First-principles data

1. ordered Sn0.75Si0.25 in Pmma: r²SCAN heat of formation 0.11 eV atom⁻¹
2. Hf6ZnBi2 in P-62m: HSEsol average DOS within approximately ±0.2 eV of the Fermi level 0.327 states/eV per atom
3. Hf4TiSSe9 in Cm: optB88-vdW (remark: doubtful: it includes the strain energy of another functional's geometry) heat of formation -1.42 eV atom⁻¹
4. MgNbVO6 in Cm: PET-OMat-S (machine-learned potential) lowest optical phonon frequency at Γ (imaginary shown as negative) 89.81 1/cm
5. CdSbO2F in P21/m, [010] axis strained uniaxially by -2%: r²SCAN+D3(BJ) cell volume per atom 15.4 Å3/atom
6. CaInGaTe4 in I-4: LDA electron effective mass 0.22 m_e
7. BeCu2SiSe4 in Pmm2: SevenNet-0 (machine-learned potential) ΔE vs. I-42m order 18.93 meV per atom
8. VCrPt2 in P4/mmm: HLE17 (remark: doubtful: the run may have ended in a false, metastable or unconverged electronic or spin state) magnetic moment per atom 1.29 μ_B/atom
9. tetragonal β-bismuth oxide: MS2 (remark: doubtful) harmonic average of the effective mass of holes over crystal directions 2.521 m_e
10. MgCd2ZnTe4 in Pmm2: WC cell volume per atom 32.2 Å3/atom
11. Ta2MnRu in P4/mmm: LDA magnetic moment per atom 0.00 μ_B/atom
12. cubic BaNbO3, +2% (110) biaxial strain: GGA-PBEsol average DOS within approximately ±0.2 eV of the Fermi level 0.252 states/eV per atom, E_strain 9.833 meV per atom, ⟨σ_∥⟩ (tension positive) 6.021 GPa
13. double perovskite Cs2NaTbCl6: r²SCANh cell volume per atom 31.2 Å3/atom
14. Ti2TaNbNi2Ga10 in I4/mmm: HSE average DOS within approximately ±0.4 eV of the Fermi level 0.510 states/eV per atom
15. RbMnSe2 in C2/c: r²SCAN calculated bandgap energy 0.00 eV
16. Au2Pb in Fd-3m, -1.5% (001) biaxial strain: LDA lowest optical phonon frequency at Γ (imaginary shown as negative) -31.87 1/cm